Computed values

When Ti₂Al₅ in R3̄m is calculated with r²SCAN, the cell parameter a is 2.884 Å, the c-axis length is 47.95 Å, the mass density is 3.326 g cm⁻³ and the ⟨dNN⟩ is 2.816 Å. When InSn₃ in I4̄2d is calculated with rMS-RPBEl, the atomic volume is 27.3 Å³/atom. We ran RPA@r²SCAN on TiWPtSi3 in Amm2 (remark: doubtful: it includes the strain energy of another functional's geometry) and found that its ΔEf is -0.24 eV/atom. We ran optB86b-vdW on Fe2CoMn3 in P2/m (-0.5% biaxial strain in the (010) plane) and found that its near-Fermi-level density of states (DOS, window half-width ≈ 0.4 eV) is 1.304 states/eV per atom and its largest local magnetic moment (spin contribution) is 1.135 μ_B. When CaFeOTe in Cmcm is calculated with HSE, the largest local magnetic moment (spin contribution) is 3.548 μ_B. We ran PBEsol+DMFT on TlInCuCl₂Br₂ in Cmcm and found that its largest persistent d-electron local moment in the paramagnet is 0.001 μ_B, its instantaneous d-shell moment (maximum over sites) is 0.150 μ_B and its mass enhancement m*/m is 1.000. When RuPtCoAl₃ in P4mm is calculated with GGA-PBEsol, the net magnetization is 0.04 μB/atom. When Mn2CoIn in F-43m is calculated with MS-PBEl (remark: doubtful: it includes the strain energy of another functional's geometry), the ΔEf is -0.01 eV/atom. When C₂₄H₅₆BiI₉N₄ in P1̄ is calculated with DFT-LDA (remark: doubtful: it includes the strain energy of another functional's geometry), the ΔEf is -0.35 eV/atom. We ran rev-vdW-DF2 on SnGe8C7 in P3m1 and found that its atomic volume is 14.7 Å³/atom. We ran HISS on magnesium fluorozirconate in P4/mmm (P4/mmm ordering, 33% unlike pairs) and found that its theoretical band gap is 2.82 eV. We ran HSEsol on C₃H₃BrN₂O₃ in P2₁/m (biaxially strained by +0.5% in the (100) plane) and found that its theoretical lowest direct bandgap is 4.285 eV.